First-principles data

[r²SCAN] SrSm2S2F4 in I4/mmm: density = 5.80 g/cm³, energy above competing phases = 20 meV/atom
[GGA-PBE] LaAu(2 1 0) in Fm-3m: work function = 3.02 eV
[VASP (RPBE)] Pd3Cu on Pt(111): d-band centre = -1.60 eV, lowest exchange energy with the second layer = -0.32 eV, height of OH above the scaling line = -0.09 eV, overpotential of oxygen reduction = 1.06 V
[r²SCAN] Ba2WO5 in Pnma: magnetic moment = 0.00 μB per atom
[r2SCAN+rVV10] Tl2MgO2Cl4(0 0 1) in C2/m: ionization energy = 8.05 eV
[drift-diffusion with HSE06 levels and capture coefficients] Ca impurity in 100-nm-thick Ga21In15N36 with a doping concentration of 3 × 10¹⁶ cm⁻³: log10 of the dark current = -25.9 A/cm²
[r²SCAN] KCd2Zn2P3 in R-3m: volume = 22.4 Å³ per atom
[the study of a defect (r2SCAN, against HSE06's band edges)] Ba2PbUO6 in P21/c, N_O: defect's formation energy in mid-gap, under the growth that favours it = 2.72 eV
[r2SCAN+rVV10] MnOCl in P21/m: magnetic moment = 0.00 μB per atom
[r²SCAN] Hf2PdPt5 in P-62m: magnetic moment = 0.00 μB per atom
[r²SCAN] Ba2AgGe in Amm2: formation energy = -0.44 eV per atom
[our DFT code (r2SCAN)] Mg-doped CuGaO2 (10^20.48 cm⁻³) grown at 800 °C with an anion share of 0.75 and a Cu share of 0.5: log10 of the holes per cm³ = 19.46, log10 of the compensating charge per cm³ = 13.86
[PET-MAD corrected by r2SCAN, by classical dynamics] CdGe2O5 in P-1 (remark: an upper limit): log10 of O's tracer diffusion coefficient (or its upper limit) at 1200 K with 2% of its sites empty, in dynamics under a potential corrected by DFT = -7.91 cm²/s, log ionic conductivity of O (or its upper limit) at 1200 K with 2% of its sites empty = -2.40 log₁₀ of S/cm
[r²SCAN] ZrRu3C in Pm-3m: volume = 13.5 Å³ per atom
[HSE (33% exact exchange) with Kumagai-Oba correction] beryllium-doped GaSb with a dopant concentration of 10^18.83 cm⁻³, grown at 400 °C and anion share 0.7: acceptor level = 0.0107 eV
[r²SCAN] MgPd2Ga(1 1 1) in Fm-3m: surface energy = 1.32 J/m²
[our DFT code (PBEsol)] silicon (001) face modified by adding 2 Br and 1 H and removing 2 Si (structure no. 944186): energy from the start = -2.77 eV
[r2SCAN with independent particles and HSE06's gap] ordered Ge0.75Si0.25O2 in P21/c, gap: HSE06, wavelength: 589, thickness: 500: spread of the onset of absorption between polarisations = 0.89 eV, absorption coefficient at 589 nm = 0.00 per μm, limiting solar efficiency of a film 500 nm thick = 0.0 %, electronic permittivity by independent particles = 3.51, Abbe number = 63.2
[r²SCAN] TmCuS2(1 1 -1) in P2/m: surface energy = 0.52 J/m²
[VASP (PBE) and PyCCE] ClV⁺ in 3C-SiC with back Sn+Sn+Sn at (+2, −2, +1)% strain, 3.32% ¹³C and 0.5% ²⁹Si: contact coupling a of ¹³C at C1 = 43.6 MHz, nuclear memories per centre = 0.418, Ramsey time T2* = 1.71 µs
[GGA-PBE] Ac2Ru in I4/mcm: volume = 31.5 Å³ per atom
[r2SCAN+rVV10] TlPd2Se3 in R-3m, (0001) surface: ionization energy = 5.19 eV
[r²SCAN] BaPd5 in P6/mmm: volume = 19.3 Å³ per atom
[r²SCAN] MgAl3C3 in P63/mmc: largest atomic moment = 0.17 μB, magnetisation = 0.09 T, size of the spin polarisation at Fermi level = 25 %, lead of parallel spins over the best other order = 6 meV per magnetic atom